{"compound": "Ru6Al5P", "space_group": "No. 12", "system": "Zn_Al (site 2 of 3), 1 out of 10", "method": "PBEsol", "substitution energy [eV]": 1.63}
{"compound": "Zr2IrP", "space_group": "P-1", "system": "Ti substituting for Zr (next to 3 Ir and 4 P), 1 in 16", "method": "PBEsol", "substitution energy [eV]": 0.60}
{"compound": "Ti2GeN", "space_group": "No. 166", "system": "Si_Ge, 1 out of 7", "method": "HSE06", "substitution energy [eV]": 0.07}
{"compound": "Mn5Si3", "space_group": "No. 193", "system": "Cu_Mn (15-fold site), 1 out of 20", "method": "PET-OMat-S (machine-learned potential)", "substitution energy [eV]": 0.69}
{"compound": "CsRb3K2As2", "space_group": "No. 156", "system": "Ge_As (next to 1 Cs, 3 K and 7 Rb), 1 out of 8", "method": "TM", "remark": "doubtful: it includes the strain energy of another functional's geometry", "substitution energy [eV]": 2.02}
{"compound": "TiMo2Se6", "space_group": "P3m1", "system": "As substituting for Se (site 6 of 6), 1 in 24", "method": "rVV10", "substitution energy [eV]": 1.28}
{"compound": "Ti3Mo2Ni", "space_group": "No. 123", "system": "Cr_Mo, 1 out of 8", "method": "PET-OMat-S (machine-learned potential)", "substitution energy [eV]": 0.26}
{"compound": "Sr2Au4InSn3", "space_group": "No. 21", "system": "Ga_Au (site 2 of 3), 1 out of 12", "method": "HSE06", "substitution energy [eV]": 0.14}
{"compound": "silicon dioxide", "space_group": "No. 2", "system": "Pb_Si (site 2 of 2), 1 out of 12", "method": "r2SCAN", "remark": "doubtful: two programs disagree under PBEsol", "substitution energy [eV]": 8.10}
{"compound": "Ti5VC2N4", "space_group": "No. 8", "system": "Hf_Ti (site 4 of 5), 1 out of 15", "method": "r2SCAN+SOC", "remark": "doubtful: it includes the strain energy of another functional's geometry", "substitution energy [eV]": 0.11}
{"compound": "ScCu5", "space_group": "No. 191", "system": "Ag_Cu (6-fold site), 1 out of 30", "method": "optB88-vdW", "remark": "doubtful: it includes the strain energy of another functional's geometry", "substitution energy [eV]": 0.42}
{"compound": "MgScAu2Si2", "space_group": "No. 38", "system": "Ge_Si, 1 out of 8", "method": "MACE-MPA-0 (machine-learned potential)", "substitution energy [eV]": 0.05}
{"compound": "wurtzstannite CZGS", "system": "Pt_Cu, 1 out of 8", "method": "r2SCAN+rVV10", "remark": "doubtful: it includes the strain energy of another functional's geometry", "substitution energy [eV]": 1.73}
{"compound": "Ti2CoZn", "space_group": "P4/mmm", "system": "Ni substituting for Zn, 1 in 8", "method": "PBEsol", "remark": "doubtful: the cells may be in different spin or electronic states, so their differences needn't come from the stated change", "substitution energy [eV]": -0.11}
{"compound": "CdAs2", "space_group": "I4122", "system": "Ru substituting for Cd, 1 in 8", "method": "r2SCAN", "substitution energy [eV]": 2.16}
{"compound": "Zr3Sn", "space_group": "No. 221", "system": "As_Sn, 1 out of 8", "method": "PBEsol", "substitution energy [eV]": -0.23}